Q: What does HSE06 on r²SCAN geometries give for an In atom (bonded to 5 O; 3.06 Å from the defect) at interstitial H (charge +1; as a hydroxyl; nearest metals Ga at 2.4 Å, In at 2.6 Å, In at 2.9 Å, In at 3.1 Å and In at 3.3 Å) in amorphous In-Ga-Zn-O (In:Ga:Zn = 10:1:1) (remark: such values missed their lab check, which had only other elements; a learned potential made the glass; includes a lasting rearrangement of the glass)?
A: The ¹¹⁵In NQCC (C_Q) is -213 MHz.